formula, space group, case, functional, QTAIM atomic charge of Zr in the ground state [e], defect-induced change in the Bader charge on zirconium [e]
monoclinic ZrO2, P21/c, "Bi on Zr's site, charge -1, atom: Zr with 7 O at 2.00 to 2.27 Å, 4.0 Å from the defect", r²SCAN, 2.64, -0.02